DFT results

| crystal | space group | theory | remark | result | measured |
|---|---|---|---|---|---|
| (001) Ag4HgGe2S7 surface | Cc | DFT-r2SCAN | - | surface energy σ 0.31 J/m² | - |
| In3CrO6 | Ia-3 | DFT-r2SCAN | - | rigidity modulus 74 GPa; Young's modulus E 194 GPa | - |
| Ba3Si2As4 | C2/c | DFT-r2SCAN | - | compression modulus 41 GPa | - |
| Rh2Te3 | R-3c | derived from VASP (r²SCAN) and from the RPA on formation and cohesion (on r²SCAN's orbitals) | - | discrepancy in energy of formation between the random-phase approximation and the exchange-correlation functional 0.037 eV/atom | - |
| (20-1) monoclinic Cr5Te8 surface | - | DFT-r2SCAN | - | work function 4.89 eV | - |
| Mg4ZnS5 | R3m | DFT-HSE06 | - | calculated minimum direct band gap 3.85 eV; density 2.42 g/cm^3; E_hull (compound itself excluded from the hull) 25 meV atom⁻¹ | - |
| Li8TaNb7O24 | R3 | G0W0 with spin-orbit coupling | - | calculated VBM–CBM gap 5.35 eV | - |
| ScV3O9 | C2/c | DFT-HSE06 | - | magnetization M 0.00 μB per atom | - |
| (20-1) CuGaSeS surface | Cc | DFT-r2SCAN | - | surface energy σ 0.48 J/m² | - |
| (114) ordered Hf0.5Ti0.5Ru surface | P4/mmm | DFT-r2SCAN | - | surface energy σ 2.80 J/m² | - |
| MgHgSi2As4 | I-4 | G0W0@r²SCAN (with r²SCAN's spin-orbit coupling added) | - | calculated G0W0+SOC direct band gap 1.60 eV; calculated G0W0+SOC direct–fundamental gap difference 0.00 eV | - |
| SrZrSe3 | Pnma | DFT-r2SCAN | - | heat of formation -1.89 eV/atom | - |
| Rb2Cd3SnAs4 | Cm | r²SCAN+rVV10 | - | compression modulus 35 GPa | - |
| Ba3Fe2Ga2Al2O12 | P2_1 | r²SCAN+U | - | largest atomic magnetic moment 3.76 μ_B; saturation magnetization 0.00 T; energy of the lowest non-ferromagnetic order relative to the ferromagnetic state -2 meV per magnetic atom | - |
| Sr2(CN2)Br2 | C2/m | DFT-HSE06 | - | calculated minimum direct band gap 5.68 eV | - |
| CaZrN2 | I4_1/amd | AFQMC on cohesion (with the RPA's size correction) | - | atomisation energy per atom calculated with AFQMC 6.017 eV/atom; fraction of the cohesive energy due to electron correlation 42 % | - |
| (100) MnNiSi2 surface | P2_1 | DFT-r2SCAN | - | surface energy σ 1.67 J/m² | - |
| Ag2Al2Te3S | C2 | a learned potential, Reuss's bound at 300 K, on a structure that the potential relaxed and DFT didn't | - | bulk modulus in the Reuss approximation at 300 K computed with a machine-learned force field 52.8 GPa | - |
| FePd5 | Cmmm | OFR2 | - | density 11.38 g/cm^3; N(EF) 0.83 per eV per atom | - |
| gamma-Fe2WO6 | - | r²SCAN+U | - | heat of formation -1.91 eV/atom | - |
| FeNi4Zn3 | P4/mmm | DFT-r2SCAN | the magnetic order is undecided | largest atomic magnetic moment 3.13 μ_B; saturation magnetization 0.00 T; magnitude of the spin polarization at the Fermi level 0.00 %; energy of the lowest non-ferromagnetic order relative to the ferromagnetic state -2 meV per magnetic atom | - |
| Al4C2SeS | Pc | DFT-r2SCAN | - | density 3.18 g/cm^3; cohesive energy 5.04 eV/atom | - |
| Cu2BeGeS4 | I-42m | DFT-r2SCAN | - | magnetization M 0.00 μB per atom | - |
| (01-18) Zr4PbC3 surface | R-3m | DFT-r2SCAN | - | work function 3.52 eV | - |
| Pb4Bi2Te7 | R-3m | DFT-HSE06 | - | calculated VBM–CBM gap 1.06 eV | - |
| BaMnF5 | P2_12_12_1 | r²SCAN+U | - | heat of formation -3.45 eV/atom | - |
| GaO | Imm2 | DFT-r2SCAN | - | heat of formation -1.73 eV/atom | - |
| (130) Bi2InSe4I surface | Cmcm | r²SCAN+rVV10 | - | surface energy σ 0.38 J/m² | - |
| (101) LaPdAu surface | Cmcm | DFT-r2SCAN | - | surface energy σ 0.84 J/m² | - |
| Cu2CdGeTe2S2 | C2 | DFT-r2SCAN | - | magnetization M 0.00 μB per atom | - |
| scheelite-type SrCrO4 | - | r²SCAN+U | - | density 4.08 g/cm^3; E_hull (compound itself excluded from the hull) 13 meV atom⁻¹ | SrCrO4 (monoclinic, P21/c): density 3.895 g/cm³ (288 K) |
| RbMgBr3 | P6_3/mmc | r²SCAN+rVV10 | - | heat of formation -1.85 eV/atom | - |